Q: What does r²SCAN+rVV10 give for BaIn<sub>2</sub>As<sub>2</sub> (space group P6<sub>3</sub>/mmc)?
A: The Im ε<sub>inter</sub> at ħω = 0.5 eV is 1.4, the Im ε<sub>inter</sub> at ħω = 0.75 eV is 1.3, the Im ε<sub>inter</sub> at ħω = 1 eV is 1.3, the Im ε<sub>inter</sub> at ħω = 1.25 eV is 1.6, the Im ε<sub>inter</sub> at ħω = 1.5 eV is 2.4 and the Im ε<sub>inter</sub> at ħω = 2 eV is 5.1.

Task: estimate the r²SCAN+rVV10 result for Na2BaNpCl8 (space group P2/m).
Answer: electron band mass 15.00 m₀